Calculated properties

| compound | symmetry | system | functional | remark | result |
|---|---|---|---|---|---|
| Ta((CH3)3CN)(N(CH3)2) adsorbed on Al-terminated Al3Ta(110) precovered with 17.2 Al per nm² | - | simulation cell of 1.4 nm² in the surface plane | rev-vdW-DF2 | this method missed its lab check on clean surfaces; the surface itself rearranges | formation energy (against Ta(s), CH4(g), NH3(g) and H2(g)) 3.60 eV; change in adsorption energy from the clean surface (positive if weaker) 0.64 eV |
| Nb on Mo's site in amorphous MoN | - | mean over sites | r2SCAN meta-GGA | not checked against measurements; a learned potential made the glass; sites were chosen for an easy hop of the host's atom | barrier to hop into a neighbouring Mo vacancy 0.92 eV |
| In-Ga-O in the amorphous phase (In:Ga at. ratio 2:1) | - | O atom (bonded to 3 In; 3.49 Å from the defect) at an O vacancy (charge 0; the missing O was bonded to 2 In and 1 Ga; nearest metals In at 1.9 Å, In at 2.1 Å, Ga at 2.2 Å, In at 3.6 Å and In at 3.6 Å) | r2SCAN meta-GGA | not checked against measurements; a learned potential made the glass; it may ionize in a larger cell; with the core hole its sign may differ | initial-state O 1s binding-energy shift (relative to its element's mean in the defect-free film) -0.66 eV; initial-state O 1s binding-energy shift (relative to the same atom without the defect) -0.01 eV |
| AlRh | Pm-3m, cubic | vacancy-mediated migration of Ti, substitutional on the Rh site, paired with V_Rh | RPBE on r2SCAN geometries | the same calculation in r2SCAN missed its lab check; an upper bound | activation energy of diffusion at a fixed vacancy concentration 3.13 eV |
| clean Ge(100)-p(2×2) with buckled dimers | - | surface Ge atom (bonded to 3 Ge, and to Cl of the adsorbate; 0.5 Å below the adsorbate-free surface's top heavy atom; one of 2 alike) beside the adsorbed product of the step MoO2Cl* → MoO2* + Cl* (earlier: MoO2Cl2 dissociates at its bond to Cl), surface coverage 0.78 nm⁻² | PBEsol ΔSCF on r2SCAN+rVV10 geometries | its lab check passed, but had no case like this; a 3p hole stands in for the 3d one; the product may have lower forms | core-level Ge 3d5/2 binding energy (from the vacuum level of the adsorbate-free surface, calibrated to one measured line) 34.29 eV; core-level Ge 3d5/2 binding-energy shift (relative to the substrate's own line) 0.46 eV |
| aqueous-phase Y–O bond scission by HF + H3O⁺ in the Y2O3 model cluster Y(OH)2(H2O)-OY(OH)2(H2O) | - | microsolvated by 3 additional H2O, c(preassociated etchant) = 1 mol/L, entering ligand first adds to the metal center | ωB97M-V/SMD//B3LYP-D4 | this method missed its lab check; the metal has fewer neighbors than in many solids, so may react far more easily than its film; the metal may hold too few waters; ωB97M-V's barriers on metals are below measured ones; forms with a further bridge, which can be much lower, were left out | gas-phase electronic part of the Gibbs energy barrier at 25 °C 87.3 kJ/mol; zero-point part of the Gibbs energy barrier at 25 °C -2.4 kJ/mol; thermal enthalpy part of the Gibbs energy barrier at 25 °C -1.6 kJ/mol; entropic (-TΔS) part of the Gibbs energy barrier at 25 °C 2.9 kJ/mol |
| hexagonal GaN | - | Ir at an interstitial site, charge +2, spin 1/2, about Cs symmetry, nucleus: N with 1 Ir at 1.74 Å and 2 Ga at 1.90 to 2.12 Å, 1.74 Å from the atom with the most spin | PBEsol on HSE06 geometries | this charge is never the stable one; the sign means little, as η is near 1 | quadrupole coupling eQVzz/h of ¹⁴N -2.31 MHz |
| bare (111)-oriented Al | - | band of the Mo-F stretch of F bonded to Al and Mo (mixed with the Al-F stretch of F bonded to Al and Mo; the highest in wavenumber of 3 such; one mode per cell) at the reacting site after the step MoF6 → MoF5* + F*, lateral cell size 1.1 nm² | rev-vdW-DF2 | such values missed their lab check in r2SCAN+rVV10; the product may have lower forms | harmonic wavenumber 370 cm-1 |
| EtOH on the clean TiC(100) surface | - | non-dissociative adsorption, θ = 0.82 nm⁻² | rev-vdW-DF2 | the same calculation in r2SCAN+rVV10 missed its lab check | adsorption energy (negative if bound) -0.77 eV |
| Ru_Ti at the coincidence-site interface between C54 TiSi2(001) and 3C-SiC(111) terminated by Si | - | one solute per 0.59 nm² of interface, 3:7 surface-cell match, rotation angle 10.7°, SiC under 1.6% and 1% in-plane strain, a shortest, c longest | r2SCAN meta-GGA | this method missed its lab check; an idealized interface, with no sites tried inside the SiC; includes a transfer of charge that parted faces wouldn't have | Rice-Wang change in the work of separation per solute atom (negative if embrittling) (solute on the SiC fracture surface) 2.51 eV; change in the work of separation per area (solute on the SiC fracture surface) 0.68 J/m² |
| amorphous In-Zn oxide (In:Zn = 1:2) | - | O atom (bonded to 1 In and 3 Zn; 2.65 Å from the defect) at an O vacancy holding one H (charge -1; as H on metal; the missing O was bonded to 5 Zn; nearest metals Zn at 1.8 Å, Zn at 1.9 Å, Zn at 2.1 Å, Zn at 2.2 Å and Zn at 2.3 Å) | r2SCAN meta-GGA | such values missed their lab check; a learned potential made the glass; it may ionize in a larger cell; metals trap two of the electrons, and in HSE06 such forms are almost never as stable as charge +1 | quadrupole coupling C_Q of ¹⁷O 1.93 MHz; field-gradient asymmetry η 0.54 |
| fluorinated ZnO(10-10) (wurtzite) with F at 11.9 per nm² | - | Cl atom (in Cl4Ta; bonded to Ta; one of 2 alike) of reacted TaCl5 (split into Cl4Ta (on F, O and Zn) and Cl (on Zn)), surface coverage 0.75 nm⁻² | r2SCAN ΔSCF on r2SCAN+rVV10 geometries | its lab check passed, but had no case like this; the surface is metastable, as it has a lower form; other products may be lower | core-level Cl 2p3/2 binding energy (from the vacuum level of the adsorbate-free surface, calibrated to one measured line) 205.75 eV |